Computed values

Crystal, Case, Method, Cr–Cl distance (bond broken in the reaction) [Å], Bond order (Mayer) of the Cr–Cl bond broken on going from reactants to products, Al–H distance (bond broken in the reaction) [Å], Bond order (Mayer) of the Al–H bond broken on going from reactants to products, Chromium–hydrogen distance for the bond that the reaction forms [Å], Bond order (Mayer) of the Cr–H bond formed on going from reactants to products
an intermediate of the gas-phase ligand exchange CrO2Cl2 + AlH(CH3)2 → CrH(O)2Cl + Al(CH3)2Cl, "singlet, with both the old and the new bonds", ωB97X-D3(BJ), 2.41, 0.61, 1.79, 0.26, 1.62, 0.61